Simulation summary

N on O's site in amorphous Ga-Zn oxide (Ga:Zn = 1:5), charge +1, as N bonded to an O, with O bonded to Ga at 1.98 Å, Zn at 2.15 Å, and N bonded to Ga at 1.87 Å, Zn at 1.98 Å, Zn at 2.10 Å / r2SCAN (remark: a learned potential made the glass) / r(O–N): 1.505 Å / harmonic frequency of the defect's highest localized mode with the host clamped: 797 1/cm / q_Bader of that O: -0.87 e / q_Bader of that N: -0.88 e
β-phase Si3N4 (0001) surface functionalized with NH2 at 6.0 groups/nm² and NH at 6.0 groups/nm², etch step (*N)SiF3 + H2(g) → *NH + SiHF3(g) (H2 breaking the last Si-N back bond; once the site has reacted with 2 HF; the site also has a dative bond), 1.50 nm² cell / r2SCAN+rVV10 (remark: not checked against measurements; the reference surface relaxed to a lower form) / adsorption energy of the pre-reaction complex (negative if exothermic): -0.07 eV / E(separated products) − E(separated reactants): 0.80 eV / adsorbed product complex energy with respect to the isolated reactants: 0.19 eV / desorption energy of the gas-phase product: 0.61 eV
4H-SiC, complex of a nitrogen atom occupying a carbon lattice site and interstitial nitrogen, 4H polytype, charge +1, spin 1/2, on the quasi-cubic site of C, about Cs symmetry, nucleus: Si with 1 N at 1.72 Å and 3 C at 1.84 to 1.90 Å, 2.51 Å from the atom with the most spin / HSE06 / N↑ − N↓ in the atom's Voronoi cell: 0.022 electrons / s-projected spin magnetization within the atom's PAW sphere: 0.008 electrons / p-projected spin magnetization within the atom's PAW sphere: 0.009 electrons / integrated d spin density inside the atomic PAW sphere: 0.008 electrons
an isolated pair of neutral Sc and Ag atoms, lowest electronic state found, head-on collision, by centre-of-mass energy / scalar-relativistic ωB97M-V (remark: not checked against measurements) / distance of closest approach at 1 eV: 2.034 Å / distance of closest approach at 3 eV: 1.862 Å / distance of closest approach at 10 eV: 1.597 Å / distance of closest approach at 30 eV: 1.337 Å / distance of closest approach at 100 eV: 1.052 Å / distance of closest approach at 300 eV: 0.816 Å
gaseous HfCl2I, name: dichloroiodohafnium / ωB97X-D3(BJ) / Hirshfeld atomic charge of Hf: 0.50 e / Hirshfeld charge per Cl atom: -0.19 e / Hirshfeld atomic charge of I: -0.13 e / Hf Hirshfeld spin population: 0.95 / Hirshfeld atomic spin population of each Cl: 0.02 / I Hirshfeld spin population: 0.02
α-cristobalite SiO2(101) surface with 4.9 single silanol groups per nm², band of the bend of OH bonded to Hf and Si (mixed with the bend of OH bonded to Si; motion of the slab's own bonds; 2 modes per cell) at the reacting site after the step Hf-O-H* + SiH3(NiPr2) → Hf-O-SiH3* + HNiPr2 (earlier: HfCl4 binds at O-H and loses Cl as HCl, then H2O replaces the grafted group's Cl with OH, releasing HCl (three times)), 1.6 nm² cell / rev-vdW-DF2 (remark: not checked against measurements; the product may have lower forms) / out-of-plane IR intensity per cell: 14 km/mol
surface reaction hfac(ads) + CH3CH2OH(ads) → Hhfac(ads) + CH3CH2O(ads) on Rh(111), Hhfac: hexafluoroacetylacetone (enol), hfac: hexafluoroacetylacetonate / optB88-vdW//rev-vdW-DF2 (remark: the same calculation in rev-vdW-DF2 missed its lab check; a lower minimum lies just before the saddle) / activation barrier with respect to the separately adsorbed reactants: 0.09 eV
MoF6* → MoF5* + F* on Mo(110) precovered with 5.3 CH3/nm², 1.12 nm² cell / r2SCAN+rVV10//rev-vdW-DF2 (remark: the same calculation in rev-vdW-DF2 missed its lab check on clean surfaces' barriers; the barrier may be too high, as the path starts above the reactants' lowest state; it binds differently on the clean surface; the clean surface's value is doubtful) / ΔEa,app (covered − clean), with gas-phase reference states: -0.07 eV
amorphous In-Ga-Zn-O (In:Ga:Zn = 1:2:1), Ga atom (bonded to 4 O and 1 H; to 4 O without the defect; 1.95 Å from the defect) at an O vacancy holding two H (charge 0; as two H on metals; the missing O was bonded to 3 In; nearest metals In at 2.1 Å, In at 2.1 Å, In at 2.1 Å, Ga at 3.2 Å and Zn at 3.7 Å) / r2SCAN (remark: such values missed their lab check; a learned potential made the glass; the sign means little, as η is near 1) / gallium-71 quadrupolar coupling C_Q: -15.0 MHz / EFG asymmetry parameter η: 0.91
Ru in P63/mmc, solute Si on the (0001) surface, unreconstructed, with the B step (close-packed, with a triangular microfacet), on the vicinal (01-19) surface with terraces 10.5 Å wide on average, between A and B steps in turn, one Si per 8.1 Å of step, with Si in place of a top-layer Ru atom at the step's foot / PBEsol / vertical distance above the unrelaxed step edge: -2.10 Å / lateral position relative to the bulk-terminated step edge (lower-terrace side positive): 0.87 Å / shortest Si-Ru interatomic distance: 2.51 Å
bare TiN(100), reaction MoCl5 → MoCl5* (between the inhibitors) at a full inhibitor layer of aniline (bound by aniline → C6H6N* + ½ H2; 4.5 per nm²), 1.78 nm² cell / rev-vdW-DF2//r2SCAN+rVV10 (remark: not checked against measurements; the top may be a constrained point on the way into the layer) / energy of the transition state with respect to the separated reactants: 0.54 eV
orthorhombic antipolar HfO2 (space group No. 61, Pbca) containing magnesium on 3.12% of its cation sites and charge-balancing oxygen vacancies on 1.56% of its O sites, clamped to the polar phase's (111) plane at -1% biaxial strain, in its own lowest orientation, one quasi-random Hf31MgO63 cell / HSE06 on r2SCAN+rVV10 geometries (remark: not checked against measurements) / ΔE_HOMO relative to the polar Pca2_1 film, aligned at the anions: -0.09 eV / E_CBM − E_CBM(polar Pca21 film), aligned at the anions: 0.02 eV